Computed values

Calculations on wurtzite AlN with Zn on 4.17% of the cation sites and Hf on 4.17% of the cation sites (stress-free, one quasi-random Al44Zn2Hf2N48 cell) with HSE06 hybrid DFT (remark: this method missed its lab check) yield a theoretical band gap (counting any defect levels) of 5.00 eV.
Calculations on ZrO2:Al,Y (antipolar Pbca, Al = 6.25% of cations, Y = 6.25% of cations, compensating V_O = 3.12% of O sites) (fully relaxed, single Zr28Al2Y2O62 SQS) with HSE06 on r2SCAN+rVV10 geometries (remark: not checked against measurements) yield a theoretical band gap (counting any defect levels) of 5.32 eV.
Calculations on polar orthorhombic (Pca2_1) Hf0.5Zr0.5O2, Al on 6.25% of cation sites, Ge on 3.12% of cation sites, compensating O vacancies on 1.56% of O sites (zero stress, single Zr15Hf14Al2GeO63 SQS cell, homogeneous polarization switching with polar and spacer layers interchanged) with HSE06 on r2SCAN+rVV10 geometries yield a theoretical band gap (at the transition state) of 5.15 eV.
Calculations on Y/Ta co-substituted HfO2 (monoclinic, P21/c) with cation fractions of 6.25% and 6.25%, respectively (fully relaxed, single Hf28Y2Ta2O64 SQS) with HSE06 on r2SCAN+rVV10 geometries (remark: not checked against measurements) yield a theoretical band gap (counting any defect levels) of 5.24 eV.
Calculations on monoclinic (P21/c) Hf0.5Zr0.5O2 with Cd on 6.25% of the cation sites and compensating vacancies on 3.12% of the O sites (stress-free, one quasi-random Hf15Zr15Cd2O62 cell) with HSE06 on r2SCAN+rVV10 geometries (remark: not checked against measurements) yield a theoretical band gap (counting any defect levels) of 5.04 eV.
With optB86b-vdW, we obtain for a 4-monolayer-thick WSe2 film stacked AbA/BcB/CbC/BaB from bottom to top (stacking notation starts at the bottom, capitals mark anions) (remark: not checked against measurements) a theoretical band gap of 1.11 eV.
Calculations on Pca2₁ HfO2 with an uncompensated oxygen-vacancy concentration of 1.56% of the O sublattice (Hf32O63 cell, energetically most favorable orientation of this phase when held to the polar phase's (001) plane at -2% equibiaxial strain) with DFT (PBEsol) (remark: not checked against measurements) yield a theoretical band gap (counting any defect levels) of 1.70 eV.
With HSE06 hybrid DFT, we obtain for wurtzite AlN with Zn on 25% of the cation sites and Hf on 25% of the cation sites (stress-free, one quasi-random Al24Zn12Hf12N48 cell) (remark: this method missed its lab check) a theoretical band gap (counting any defect levels) of 3.01 eV.
With r2SCAN meta-GGA, we obtain for monoclinic HfO2, space group P21/c, doped with magnesium (3.12% of cation sites) and containing 1.56% compensating oxygen vacancies (epitaxially strained to the (001) plane of the polar phase at +2% biaxial strain, in its own lowest-energy orientation, single Hf31MgO63 SQS) (remark: not checked against measurements) a theoretical band gap (counting any defect levels) of 4.53 eV.
With r2SCAN+rVV10, we obtain for a 3-layer stack of BN in Ab Ba Ab stacking (stacking notation starts at the bottom, capitals mark anions) (remark: not checked against measurements) a theoretical band gap of 4.95 eV.
With HSE06 on r2SCAN+rVV10 geometries, we obtain for B3-type AlN with Dy at 33.3% cation-site occupancy (fully relaxed, single Al32Dy16N48 SQS) (remark: this method missed its lab check; 4f levels left out) a theoretical band gap (counting any defect levels) of 3.70 eV.
With HSE06 hybrid DFT, we obtain for polar orthorhombic (Pca21) HfO2 with Cr on 12.5% of the cation sites and compensating vacancies on 3.12% of the O sites (fully relaxed, single Hf28Cr4O62 SQS) (remark: not checked against measurements) a theoretical band gap (counting any defect levels) of 3.94 eV.
Calculations on P42/nmc Hf0.5Zr0.5O2 containing 1.56% uncompensated V_O per O site (epitaxially strained to the (111) plane of the polar phase at 0% biaxial strain, in its own lowest-energy orientation, single Hf16Zr16O63 SQS) with HSE06 on r2SCAN+rVV10 geometries (remark: not checked against measurements) yield a theoretical band gap (counting any defect levels) of 2.29 eV.
With HSE06 on r2SCAN+rVV10 geometries, we obtain for polar orthorhombic (Pca21) Hf0.5Zr0.5O2 with Al on 6.25% of the cation sites and compensating vacancies on 1.56% of the O sites ((111) film, in-plane biaxial strain +2%, a single quasi-random Hf15Zr15Al2O63 configuration, best (lowest) unconstrained path found for reversing P in 32 f.u.) a theoretical band gap (at the transition state) of 5.14 eV.
Calculations on Si-alloyed polar Pca2₁ Hf0.5Zr0.5O2 with Si on 6.25% of cation sites ((111) film, 0% epitaxial strain, one Hf15Zr15Si2O64 SQS supercell) with HSE06 on r2SCAN+rVV10 geometries (remark: not checked against measurements) yield a theoretical band gap (counting any defect levels) of 5.62 eV.
Calculations on the 180° domain wall on (100) in polar orthorhombic (Pca21) ZrO2 (with the tetragonal pattern kept and the polar layers in register, strained across the polar axis by 0% along a and +1.5% along b) with r2SCAN+rVV10 (remark: not checked against measurements) yield a theoretical band gap (of a single domain, on the supercell's k-mesh) of 4.39 eV, a theoretical band gap (with the walls, on the supercell's k-mesh) of 4.29 eV, a valence-band edge shift with respect to the single domain of 0.01 eV and a conduction band offset relative to a single domain of -0.09 eV.
With DFT-LDA, we obtain for t-phase ZrO2 (P42/nmc) doped with 12.5% Sc (cation-site basis) and 6.25% F (anion-site basis) (fully relaxed, single Zr28Sc4O60F4 SQS) (remark: not checked against measurements) a theoretical band gap (counting any defect levels) of 4.06 eV.
Calculations on a 180° domain wall of (010) orientation in HfO2 in its polar orthorhombic Pca2_1 structure (with the tetragonal pattern kept and the polar layers in register, under -3% biaxial strain normal to the polar axis) with HSE06 on r2SCAN+rVV10 geometries (remark: not checked against measurements) yield a theoretical band gap (of a single domain, on the supercell's k-mesh) of 6.05 eV, a theoretical band gap (with the walls, on the supercell's k-mesh) of 5.92 eV, a valence-band edge shift with respect to the single domain of 0.16 eV and a conduction band offset relative to a single domain of 0.04 eV.
Calculations on Mg and Hf co-doped wurtzite AlN (4.17% and 4.17% of cation sites, respectively) (fully relaxed, single Al44Mg2Hf2N48 SQS) with HSE06 hybrid DFT (remark: this method missed its lab check) yield a theoretical band gap (counting any defect levels) of 5.19 eV.
Calculations on the non-polar Pbcn phase of Hf0.5Zr0.5O2 (epitaxially strained to the (001) plane of the polar phase at -3% biaxial strain, in its own lowest-energy orientation, single Hf16Zr16O64 SQS) with HSE06 on r2SCAN+rVV10 geometries (remark: not checked against measurements) yield a theoretical band gap of 6.30 eV.
Calculations on Ga/Nb co-substituted ZrO2 (monoclinic, P21/c) with cation fractions of 6.25% and 6.25%, respectively (fully relaxed, single Zr28Ga2Nb2O64 SQS) with HSE06 on r2SCAN+rVV10 geometries (remark: not checked against measurements) yield a theoretical band gap (counting any defect levels) of 4.61 eV.
Calculations on rock salt AlN with Zn on 8.33% of the cation sites and O on 8.33% of the anion sites (stress-free, one quasi-random Al44Zn4N44O4 cell) with r2SCAN meta-GGA (remark: the same calculation in HSE06 missed its lab check) yield a theoretical band gap (counting any defect levels) of 4.89 eV.
With HSE06 on r2SCAN+rVV10 geometries, we obtain for wurtzite AlN with Cr on 16.7% of the cation sites (stress-free, one quasi-random Al40Cr8N48 cell, lowest unconstrained path found for polarization reversal in 48 formula units) (remark: an electronic state is unsure) a theoretical band gap (at the transition state) of 1.47 eV.
Calculations on polar orthorhombic (Pca21) HfO2 with Ca on 3.12% of the cation sites and compensating vacancies on 1.56% of the O sites (film orientation (001), biaxial strain 0%, one Hf31CaO63 SQS, switching path: uniform, via tetragonal) with HSE06 on r2SCAN+rVV10 geometries yield a theoretical band gap (at the transition state) of 5.76 eV.
With HSE06 on r2SCAN+rVV10 geometries, we obtain for t-phase HfO2 (P42/nmc) with 12.5% Y (cation-site basis) and 3.12% compensating O vacancies (O-site basis) (epitaxially strained to the (111) plane of the polar phase at 0% biaxial strain, in its own lowest-energy orientation, single Hf28Y4O62 SQS) (remark: not checked against measurements; the tetragonal cell is distorted, and is tetragonal only on average) a theoretical band gap (counting any defect levels) of 6.04 eV.
Calculations on Li and P co-doped wurtzite AlN (8.33% and 8.33% of cation sites, respectively) (fully relaxed, single Al40Li4P4N48 SQS) with r2SCAN+rVV10 (remark: the same calculation in HSE06 missed its lab check) yield a theoretical band gap (counting any defect levels) of 1.88 eV.
Calculations on polar orthorhombic (Pca21) ZrO2 with Ca on 3.12% of the cation sites and compensating vacancies on 1.56% of the O sites (biaxially strained (+3%) (111) film, single Zr31CaO63 SQS, coherent polarization reversal, O-crossing path through Pbcm (cation planes traversed)) with HSE06 on r2SCAN+rVV10 geometries yield a theoretical band gap (at the transition state) of 4.94 eV.
With DFT (PBEsol), we obtain for sphalerite-type Zn0.67Mg0.33O with Ti occupying 2.08% of the cation sublattice and compensating vacancies occupying 2.08% of it (fully relaxed, single Zn30Mg16TiO48 SQS) (remark: the same calculation in HSE06 missed its lab check) a theoretical band gap (counting any defect levels) of 1.13 eV.
With HSE06 on r2SCAN+rVV10 geometries, we obtain for t-phase HfO2 (P42/nmc) with 12.5% Sc (cation-site basis) and 3.12% compensating O vacancies (O-site basis) (epitaxially strained to the (111) plane of the polar phase at +2% biaxial strain, in its own lowest-energy orientation, single Hf28Sc4O62 SQS) (remark: not checked against measurements; the tetragonal cell is distorted, and is tetragonal only on average) a theoretical band gap (counting any defect levels) of 5.91 eV.
Calculations on polar orthorhombic (Pca21) Hf0.5Zr0.5O2 with Sc on 6.25% of the cation sites and compensating vacancies on 1.56% of the O sites (clamped to the polar phase's (001) plane at +2% biaxial strain, in its own lowest orientation, one quasi-random Hf15Zr15Sc2O63 cell) with r2SCAN meta-GGA (remark: not checked against measurements) yield a theoretical band gap (counting any defect levels) of 3.99 eV.
Calculations on perovskite CaTiO3 with 2 Y for Ca and 1 Ca vacancy in 8 formula units (lowest arrangement found, stress-free, space group Pm) with DD-PBE0 on r2SCAN+rVV10 geometries (remark: not checked against measurements) yield a theoretical band gap of 4.10 eV.
Calculations on AlN (wurtzite), B content 8.33% of all cation sites, adjacent basal planes filled in turn by B (fully relaxed Al44B4N48 supercell) with HSE06 on r2SCAN+rVV10 geometries (remark: this method missed its lab check) yield a theoretical band gap (counting any defect levels) of 4.97 eV.